Simulation summary

r²SCAN run on a-InGaZnO₄ cooled at a rate of 3 × 10¹² K/s, O atom (bonded to 1 In and 2 Ga; to 1 In, 2 Ga and 1 Zn without the defect; 2.63 Å from the defect) at interstitial H (charge -1; as H on metal; nearest metals Zn at 1.6 Å, In at 1.8 Å, In at 3.4 Å, In at 3.4 Å and Zn at 3.4 Å) (remark: such values missed their lab check; a learned potential made the glass; usually not the lowest form at this charge; includes a lasting rearrangement of the glass) finished: electric quadrupole coupling constant C_Q of the O-17 nucleus = 4.28 MHz, quadrupolar asymmetry parameter η_Q = 0.77